DFT results

| formula | space group | system | functional | remark | result |
|---|---|---|---|---|---|
| Rb2SnTe4 (rubidium tin telluride) | C2/m | - | r2SCAN+rVV10 | - | computed band gap 0.90 eV |
| BePt2S3 (beryllium platinum sulfide) | I-4m2 | carriers: both | HSE06 | - | least vertical distance from the electrons' band to the next, near its edge, in HSE06, up to 5 eV 1.47 eV; hole mass in HSE06, in the lightest direction 0.67 mₑ; assured density-of-states mass of the holes in HSE06 2.03 mₑ; complexity factor of the holes in HSE06 2.9; assured complexity factor of the holes in HSE06 2.9; least vertical distance from the holes' band to the next, near its edge, in HSE06 0.18 eV |
| TiRe2O6 (titanium rhenium oxide) | P-31m | - | r2SCAN | - | volume 10.3 Å³/atom |
| ordered Sn0.5Ge0.5Te | R3m | - | r2SCAN+rVV10 | - | shear modulus 18 GPa; Young's modulus 43 GPa |
| Sr2BiScO6 (strontium bismuth scandium oxide) | P21/c | - | r2SCAN | - | computed least direct gap 2.72 eV |
| Ca3Mg2Cu2As4 (calcium magnesium copper arsenide) | P-3m1 | (0001) facet | r2SCAN | - | surface energy 0.70 J/m2 |
| In3O2 | I4/mmm | - | PBEsol | - | density 6.95 g/cm³; energy above competing phases 258 meV/atom; states at Fermi level 0.36 per eV per atom |
| TaBO4 | I41/a | temperature: 300 | r2SCAN | - | lattice thermal conductivity in its best direction at 300 K by the Boltzmann equation in r2SCAN 24.65 W/(m K); mean lattice thermal conductivity with one isotope of each element at 300 K by the Boltzmann equation in r2SCAN 20.71 W/(m K); share of the heat-carrying phonons' scattering that is by four-phonon collisions at 300 K by the Boltzmann equation in r2SCAN 2.1 %; free path beyond which half of the heat is carried at 300 K by the Boltzmann equation in r2SCAN 71.4 nm; lattice thermal conductivity along a at 300 K by the Boltzmann equation in r2SCAN 24.65 W/(m K); lattice thermal conductivity along b at 300 K by the Boltzmann equation in r2SCAN 24.65 W/(m K) |
| Nb5MoB12 (niobium molybdenum boride) | Pmmm | - | r2SCAN | the magnetic order is undecided | largest atomic moment 0.34 μB; magnetisation 0.03 T; size of the spin polarisation at Fermi level 5 %; lead of parallel spins over the best other order 0.4 meV per magnetic atom |
| BaSr2Nb4O8Te | P21/m | - | r2SCAN | - | bulk modulus 117 GPa |
| SrCu6O4 (strontium copper oxide) | Pbcn | temperature: 300 | Boltzmann equation in PET-MAD, on a structure that the potential relaxed and DFT didn't | - | mean lattice thermal conductivity at 300 K by the Boltzmann equation in a learned potential 1.20 W/(m K); lattice thermal conductivity in its best direction at 300 K by the Boltzmann equation in a learned potential 1.42 W/(m K); lattice thermal conductivity in its worst direction at 300 K by the Boltzmann equation in a learned potential 0.95 W/(m K); ratio of the best direction's lattice thermal conductivity to the worst's at 300 K by the Boltzmann equation in a learned potential 1.48; mean lattice thermal conductivity with one isotope of each element at 300 K by the Boltzmann equation in a learned potential 1.20 W/(m K); mean width of the phonons, as a share of their frequency, at 300 K by the Boltzmann equation in a learned potential 3.66 % |
| Sc2CBr | R-3m | - | r2SCAN | - | computed band gap 0.00 eV |